* Ca₂O₄Si (space group Fddd): rigid-ion Morse (force field) (remark: without LO-TO splitting) highest-frequency Γ mode without LO–TO splitting 926 cm^-1
* Be₃Cd₃Se₄Te₂ (space group P3m1): r2SCAN+SOC E_f -0.60 eV per atom
* ordered In₀.₂Al₀.₈Sb (space group I4̄): MACE-MPA-0 (machine-learned potential) bulk modulus B_0 49 GPa
* ordered Ta₀.₅Nb₂.₅Ir (space group I4/mmm): MS-PBEl cell volume per atom 16.9 Å3/atom
* Ir₂VZn (space group P4/mmm), P = 8 GPa: hybrid DFT (HSE06) lowest q = 0 optical phonon frequency ν_opt (minus sign if imaginary) 83.97 cm^-1
* Br₂Cs₅F₂H (space group C2/m): AM05 (remark: doubtful: it includes the strain energy of another functional's geometry) mixing energy relative to Cs₅HF₄ and Cs₅HBr₄ in the C2/m structure 40.17 meV/atom
* Ga₂NP (space group P4/mmm), (001) biaxial strain, ε = -1.2%: DFT (r2SCAN) density of states within about 0.2 eV of the Fermi energy 0.369 states/eV per atom, average Fermi velocity 5.550 10⁵ m/s, E(ε) − E(0) 3.550 meV/atom, average in-plane stress (tensile positive) -3.597 GPa
* AgCuPdZn (space group P4mm): hybrid DFT (HSE06) (remark: doubtful: it relaxed to a cell whose proportions differ from the given one's by over 8%) E_f -0.17 eV per atom
* AuSbSn₂ (space group R3m): PET-OMAD-S (machine-learned potential) E_f -0.04 eV per atom
* RbS₂Sc (space group P6₃/mmc): DFT (r2SCAN) E_f -2.01 eV per atom
* Ag₆AsPS₈ (space group Pm), -2.4% axial strain along [100] at fixed cross-section: hybrid DFT (HSE06) ⟨d_NN⟩ 2.269 Å, shortest center-to-vertex distance in the S coordination polyhedron 2.042 Å, maximum first-shell bond length around sulfur 2.592 Å
* ordered CdS₀.₂Te₀.₈ (space group R3m): hybrid DFT (HSE06) lowest q = 0 optical phonon frequency ν_opt (minus sign if imaginary) 22.49 cm^-1
* ordered Mg₀.₂Zn₀.₈S (space group I4̄): B3PW91 computed band-gap energy 3.88 eV
* Ba₄I₂STe (space group P2/m): hybrid DFT (HSE06) cell volume per atom 40.4 Å3/atom
* At₄Cl₃FMg₄ (space group I4̄2m): rVV10 computed band-gap energy 1.16 eV
* BrIOSr₂ (space group C2/m): MN15-L computed band-gap energy 3.50 eV